Na$_3$Ce$_3$SnS$_8$ [R$\bar{3}$m] by r²SCAN+rVV10 → maximum local spin magnetic moment μ$_{spin}$ within a sphere 0.88 μB
MgCrSe$_2$ [P4/mmm] by r2SCAN → maximum local spin magnetic moment μ$_{spin}$ within a sphere 3.68 μB
Sc$_5$Co$_2$Ge [I4/mcm] by r2SCAN → maximum local spin magnetic moment μ$_{spin}$ within a sphere 0.99 μB, energy by which the best altermagnetic configuration is favored over the best non-altermagnetic one -22 meV per magnetic atom
Mn2Co [Cmcm] by r2SCAN → maximum local spin magnetic moment μ$_{spin}$ within a sphere 3.33 μB
Fe5Ir4 [I4/mmm] by r2SCAN → maximum local spin magnetic moment μ$_{spin}$ within a sphere 3.11 μB
Sc$_2$Co$_3$Si [P6$_3$/mmc] by r2SCAN → maximum local spin magnetic moment μ$_{spin}$ within a sphere 1.44 μB, energy by which the best altermagnetic configuration is favored over the best non-altermagnetic one -137 meV per magnetic atom
Heusler Co$_2$TiGa by r2SCAN → maximum local spin magnetic moment μ$_{spin}$ within a sphere 1.17 μB
Cs2TcCl2F4 [C2/m] by r²SCAN+rVV10 → maximum local spin magnetic moment μ$_{spin}$ within a sphere 1.69 μB
Li$_2$MnV(PO$_4$)$_2$F$_2$ [P$\bar{1}$] by r²SCAN+U → maximum local spin magnetic moment μ$_{spin}$ within a sphere 3.39 μB
FeNbS$_5$ [P2$_1$/m] by r²SCAN+rVV10 → maximum local spin magnetic moment μ$_{spin}$ within a sphere 3.41 μB
Cs2Bi2US6 [C2/m] by r²SCAN+rVV10 → maximum local spin magnetic moment μ$_{spin}$ within a sphere 1.92 μB
LiUI4Cl2 [C2] by r²SCAN+rVV10 → maximum local spin magnetic moment μ$_{spin}$ within a sphere 1.27 μB
ZnNiAs2O7 [P21/c] by r²SCAN+U → maximum local spin magnetic moment μ$_{spin}$ within a sphere 1.69 μB, energy by which the best altermagnetic configuration is favored over the best non-altermagnetic one -0.5 meV per magnetic atom
Cs$_2$Li$_2$NpS$_4$ [C2/m] by r²SCAN+rVV10 → maximum local spin magnetic moment μ$_{spin}$ within a sphere 2.93 μB
Ni(HSeO$_3$)$_2$·4H$_2$O [C2/c] by r²SCAN+U+rVV10 → maximum local spin magnetic moment μ$_{spin}$ within a sphere 1.72 μB
Sc$_2$HfVO$_6$ [R3] by r²SCAN+U → maximum local spin magnetic moment μ$_{spin}$ within a sphere 2.21 μB
Ti$_6$NiGa$_2$ [P$\bar{6}$2m] by r2SCAN → maximum local spin magnetic moment μ$_{spin}$ within a sphere 0.79 μB
ScMn$_2$GeC [Cmcm] by r2SCAN → maximum local spin magnetic moment μ$_{spin}$ within a sphere 2.40 μB, energy by which the best altermagnetic configuration is favored over the best non-altermagnetic one -212 meV per magnetic atom
VBr2Cl [Cmcm] by r²SCAN+U+rVV10 → maximum local spin magnetic moment μ$_{spin}$ within a sphere 1.73 μB, energy by which the best altermagnetic configuration is favored over the best non-altermagnetic one -0.2 meV per magnetic atom
Cr5Rh6Si [Immm] by r2SCAN → maximum local spin magnetic moment μ$_{spin}$ within a sphere 2.92 μB
Zr$_3$Mn$_8$Al [P3m1] by r2SCAN → maximum local spin magnetic moment μ$_{spin}$ within a sphere 3.24 μB
NbFeRhIr [I$\bar{4}$m2] by r2SCAN → maximum local spin magnetic moment μ$_{spin}$ within a sphere 3.06 μB
RbMnTiSe$_3$ [P2$_1$/m] by r²SCAN+rVV10 → maximum local spin magnetic moment μ$_{spin}$ within a sphere 3.93 μB
Ba$_3$Mn$_2$O$_6$ [I4/mmm] by r²SCAN+U → maximum local spin magnetic moment μ$_{spin}$ within a sphere 3.37 μB